Formula  Case  Method  Remark  Result
(2×2)-reconstructed GaAs(100) surface with singly H-capped As dimers  etch step *AsH + HI(g) → I (on 2 Ga) + *AsH-H (HI splitting its H-I bond), 1.28 nm² cell  RPBE//r2SCAN+rVV10  not checked against measurements  intrinsic barrier from the adsorbed state 0.62 eV; E_TS relative to the separated reactants 0.75 eV; activation barrier in the reverse direction 1.24 eV; overall barrier (largest rise from any state to a later one) 0.75 eV
Si0.5Ge0.5(100) 2×1 with a single H bonded to each dimer atom  etch step (*Ge)SiF3 + HF(g) + H2O(g) → *GeH + H2O(g) + SiF4(g) (HF breaking the last Si-Ge back bond, with H2O as the proton's relay; once the site has reacted with 2 HF), at a site where one Si atom starts bonded to F at 1.58, F at 1.59, F at 1.59, Ge at 2.37 Å, 1.22 nm² cell  ωB97M-V//r2SCAN+rVV10 with a CCSD(T) cluster correction  r2SCAN+rVV10 missed its lab check on barriers; a lower path may exist; one random arrangement of the alloy  intrinsic barrier from the adsorbed state 1.37 eV; E_TS relative to the separated reactants 0.61 eV; reverse activation barrier relative to the adsorbed products 2.49 eV
NiAl(110) with 1.1 Br per nm² on its terrace  etch step *Ni + *Br → NiBr(g) (the Ni is an adatom, and takes Br from the terrace), 0.92 nm² cell  r2SCAN+rVV10  not checked against measurements; another form of the site takes a further ligand with no barrier  activation energy E_a 0.08 eV; reverse activation barrier relative to the adsorbed products 0.42 eV
α-cristobalite SiO2(101) with 4.9 NH2 per nm²  etch step (*O)3Si(NH2) + HF(g) → (*O)2SiF(NH2) + *OH (HF breaking the Si-O back bond, with a neighbouring group of the surface as the proton's relay), 1.63 nm² cell  RPBE//r2SCAN+rVV10  r2SCAN+rVV10 missed its lab check on barriers; the surface is metastable, as it has a lower form  ΔE‡ relative to the adsorbed reactants 1.56 eV; E_TS (relative to separated reactants) 1.13 eV; backward activation energy E_a,b 1.00 eV
β-Si3N4(0001) with 6.0 F and 6.0 NH per nm²  etch step (*N)SiF3 + COF2(g) → *N(COF) + SiF4(g) (COF2 breaking the last Si-N back bond; once the site has reacted with 2 HF), 1.50 nm² cell  rev-vdW-DF2//r2SCAN+rVV10  r2SCAN+rVV10 missed its lab check on barriers  ΔE‡ relative to the adsorbed reactants 2.38 eV; E_TS (relative to separated reactants) 2.05 eV; E_a,rev (from adsorbed products) 3.22 eV; effective activation energy E_a,eff (largest rise from any state to any subsequent state, desorption included) 2.38 eV
hydroxylated (0001) surface of wurtzite-type ZnO, bearing 5.6 bridging OH groups per square nanometre  reaction O-H* + Ga(NMe2)3 → O-Ga(NMe2)2* + HNMe2 (first ligand exchange), 1.08 nm² cell  RPBE//r2SCAN+rVV10  r2SCAN+rVV10 missed its lab check on barriers; a higher saddle may lie on the way; a more strongly bound state lies off this path; the polar slab has an unscreened field  forward reaction barrier from the adsorbed state 0.44 eV
HfF4(100)  ligand transfer F* + Sn(CH3)4 → CH3* + SnF(CH3)3, which hands CH3 to a top Hf atom (originally bonded to 6 F), 1.52 nm² cell  rev-vdW-DF2//r2SCAN+rVV10  r2SCAN+rVV10 missed its lab check on barriers  intrinsic barrier from the adsorbed state 0.53 eV; E_TS relative to the separated reactants 0.20 eV; reverse activation barrier relative to the adsorbed products 0.52 eV
clean Y2O3(111) surface of the bixbyite phase  ligand transfer O* + SO2Cl2 → O-SO2Cl* + Cl*, which hands Cl to a top Y atom (originally bonded to 5 O), 1.94 nm² cell  r2SCAN+rVV10  not checked against measurements; a barrierless path may exist; a higher saddle may lie on the way; the saddle covers only a later part of the step  intrinsic barrier from the adsorbed state 0.29 eV; E_TS relative to the separated reactants -0.84 eV; overall barrier (largest rise from any state to a later one) 0.29 eV
unpassivated InAs(110) surface  reaction H2S → SH* + H* (dissociative adsorption), 1.57 nm² cell  r2SCAN+rVV10  this method missed its lab check on barriers  forward reaction barrier from the adsorbed state 0.88 eV; TS energy vs. separated reactants 0.09 eV; backward barrier from an intermediate 0.18 eV
clean rutile GeO2(110) surface  etch step HF(g) → F (on 1 Ge) + H (on 1 O) (HF splitting its H-F bond, starting over Ge and O), 1.07 nm² cell  r2SCAN+rVV10  not checked against measurements; no saddle was found; sensitive to the slab's thickness  reaction barrier relative to the initial structure of the pathway 0.00 eV
Si(110) (rest of the surface covered with H)  reaction Ga(CH3)2* + H* → GaCH3* + CH4(g) (elimination from an adsorbed fragment; the group's CH3 leaves with the other site's H, and its Ga atom bonds to that site) at two bonded surface atoms (Si-Ga(CH3)2 and Si-H), 1.25 nm² cell  RPBE//r2SCAN+rVV10  not checked against measurements  energy barrier 2.00 eV; activation barrier for the reverse reaction, starting from the adsorbed products 1.35 eV
otherwise clean Ge(001)-2×1  reaction SnH2* → Sn* + H2(g) (elimination from an adsorbed fragment; the group's H leaves with one of its own H atoms) bridging the two atoms of one dimer (Ge and Ge), 2.56 nm² cell  HSE06-D3(BJ)//r2SCAN+rVV10  not checked against measurements; the surface rearranged as it relaxed  E_a from the start of the path 0.89 eV; E_a,rev (from adsorbed products) 0.73 eV
otherwise uncovered (110) surface of InP  reaction Cl* + H* → HCl(g) (recombinative desorption) at two bonded surface atoms (In-Cl and P-H), 1.47 nm² cell  RPBE//r2SCAN+rVV10  r2SCAN+rVV10 missed its lab check on barriers  reaction barrier 1.25 eV; E_a,rev (from adsorbed products) 0.22 eV; E_a,overall incl. desorption (largest energy increase from any state to a later one) 1.25 eV
adsorbate-free anatase TiO2(101)  reaction MoO2Cl2 → MoO2Cl* + Cl* (dissociative adsorption), 1.16 nm² cell  r2SCAN+rVV10  this method missed its lab check on barriers; a lower path may exist  forward reaction barrier from the adsorbed state 0.22 eV; overall energy barrier (largest rise from any state to a later one) 0.22 eV
clean titanium-terminated TiN(111) surface  etch step HF(g) → F (on 3 Ti) + H (on 3 Ti) (HF breaking its H-F bond), 0.93 nm² cell  r2SCAN+rVV10  not checked against measurements; its electronic state is in doubt; r2SCAN+rVV10's magnetism here may be an artefact  intrinsic barrier from the adsorbed state 0.01 eV; E_TS relative to the separated reactants -0.55 eV; activation barrier in the reverse direction 3.23 eV
pristine monoclinic HfO2(001)  etch step SF6(g) → 2 F (each on 2 Hf) + SF4 (on 1 O), with the surface's O-Hf formed, and Hf-O parted (SF6 breaking its S-F bond), 1.06 nm² cell  HSE06-D3(BJ)//r2SCAN+rVV10  not checked against measurements; the surface is metastable, as it has a lower form  intrinsic barrier from the adsorbed state 1.51 eV; E_TS relative to the separated reactants 1.17 eV; activation barrier in the reverse direction 4.71 eV; overall barrier (largest rise from any state to a later one) 1.51 eV